Computed values

gaseous TiCl2(NH2)2, name: diamidodichlorotitanium
functional: binary-encounter-Bethe (BEB) theory on G0W0 levels//ωB97X-D3(BJ)
remark: not checked against measurements
total ionisation cross section σ_ion for 12 eV electrons: 0.433 Å²
total ionisation cross section σ_ion for 15 eV electrons: 2.72 Å²
total ionisation cross section σ_ion for 20 eV electrons: 6.52 Å²
total ionisation cross section σ_ion for 30 eV electrons: 11.5 Å²
total ionisation cross section σ_ion for 50 eV electrons: 15.5 Å²
total ionisation cross section σ_ion for 70 eV electrons: 16.3 Å²

gaseous NbF5(thf), name: pentafluoro(tetrahydrofuran)niobium
functional: binary-encounter-Bethe (BEB) theory on G0W0 levels//ωB97X-D3(BJ)
remark: not checked against measurements
total ionisation cross section σ_ion for 12 eV electrons: 0.0216 Å²
total ionisation cross section σ_ion for 15 eV electrons: 0.675 Å²
total ionisation cross section σ_ion for 20 eV electrons: 4.43 Å²
total ionisation cross section σ_ion for 30 eV electrons: 11.3 Å²
total ionisation cross section σ_ion for 50 eV electrons: 18.1 Å²
total ionisation cross section σ_ion for 70 eV electrons: 20.6 Å²

gaseous FeOBr2, name: dibromooxoiron
functional: binary-encounter-Bethe (BEB) theory on Hartree-Fock orbitals with an ωB97M-V threshold
remark: not checked against measurements; its ionization threshold is unsure
total ionisation cross section σ_ion for 12 eV electrons: 0.121 Å²

gaseous SnMe3(NCO), name: (isocyanato)trimethyltin
functional: binary-encounter-Bethe (BEB) theory on G0W0 levels//ωB97X-D3(BJ)
remark: not checked against measurements
total ionisation cross section σ_ion for 12 eV electrons: 0.520 Å²
total ionisation cross section σ_ion for 15 eV electrons: 1.97 Å²
total ionisation cross section σ_ion for 20 eV electrons: 6.13 Å²
total ionisation cross section σ_ion for 30 eV electrons: 12.1 Å²
total ionisation cross section σ_ion for 50 eV electrons: 16.9 Å²
total ionisation cross section σ_ion for 70 eV electrons: 18.0 Å²